Calculations on Sr2CdO2I2 (C2/m, #12) with r²SCAN+rVV10 yield a ⟨dNN⟩ (Sr site, 3-fold coordination) of 2.424 angstrom.